First-principles data

BiLu2O6P (R3m, #160) by PBEsol => low-frequency dielectric constant 9.9
Li3TaO4 (lithium orthotantalate) (C2/m, #12), -2% biaxial strain parallel to (001) by PBEsol => low-frequency dielectric constant 25.6
Ba3S8Sn2Sr (C2, #5) by PBEsol => low-frequency dielectric constant 11.2
Cl6Cs2NaRh (Fm-3m, #225) by PBEsol (remark: doubtful) => low-frequency dielectric constant 7.2